DFT results

W2SrO6 (C2/m) by HSE06, on the structure from r2SCAN+U, of the electrons alone, at long wavelengths => n_max − n_min 0.553, optical index n 2.072
Sn2PbTeSe2 (Pnma) by r2SCAN+rVV10 => bulk modulus 27 GPa
CmVO4 (I4_1/a) by r2SCAN+U (remark: without scattering by spins) => κph,a (600 K, r2SCAN+U BTE) 3.31 W/(m K), lattice thermal conductivity along the b axis at 600 K (BTE, r2SCAN+U) 3.31 W/(m K), c-axis lattice thermal conductivity at 600 K from the Boltzmann transport equation with r2SCAN+U 2.67 W/(m K), lattice thermal conductivity along the most conductive direction at 600 K (BTE, r2SCAN+U) 3.31 W/(m K), r2SCAN+U BTE mean phonon thermal conductivity at 600 K neglecting phonon-isotope scattering 3.09 W/(m K)
MgNiO2 (R-3m), temperature: 300, grain: 20, mass of: Mg, mass: 58.7 by Boltzmann equation in r2SCAN+U, with Mg's mass set to 58.7 => average phonon linewidth-to-frequency ratio at 300 K from the r2SCAN+U Boltzmann transport equation with the mass of one element modified 1.66 %, relative coherence contribution to the lattice thermal conductivity at 300 K (BTE, r2SCAN+U, mass of one element modified) 0.99 %, relative contribution of four-phonon processes to the scattering of heat-carrying modes at 300 K, from the r²SCAN+U Boltzmann transport equation with the atomic mass of one element modified 5.6 %, κ-weighted median phonon MFP at 300 K with mass substitution on one element (Boltzmann transport, r2SCAN with Hubbard U) 76.5 nm